Task: estimate the RPBE ΔSCF on r2SCAN+rVV10 geometries result for a surface Cu atom (bonded to 9 Cu, and to C of the adsorbate; level with the adsorbate-free surface's top heavy atom; one of 3 alike) beside the adsorbed product of the step Ni(CO)4 → Ni(CO)3* + CO* on clean Cu(111) surface (coverage 1.14 per nm²) (remark: its lab check passed, but had no case like this; the product may have lower forms).
Answer: BE(Cu 2p3/2) relative to the Fermi edge with single-line experimental calibration 933.01 eV and copper 2p3/2 core-electron binding energy shift (ΔCEBE) from the same level in the substrate 0.20 eV